Within r2SCAN, the 99Ru Mössbauer spectrum of MgNb5Ru6 (space group Immm) is found to have a mean isomer shift against Ru metal of -0.03 mm/s.

Within r2SCAN+U, SnNbMoO6 (space group P42nm) is found to have an electron density of states mass of 3.7 m_e, an effective density of conduction states at 300 K of 1.8e+20 per cm³, a distance to the next conduction band of its spin of 0.36 eV, a hole mass of 3.4 m_e, a hole density of states mass of 8.4 m_e and an effective density of valence states at 300 K of 6.1e+20 per cm³.